Calculated properties

formula; space group; method; net spin moment [μ_B/atom]
orthorhombic Sr2Ir5B4; Fmmm; r²SCAN; 0.00
monoclinic K2Cu2GeS4; P2/c; r²SCAN; 0.00
orthorhombic RbNa2BaH5; Amm2; r²SCAN; 0.00
orthorhombic CsBi2F7; Cmmm; r²SCAN; 0.00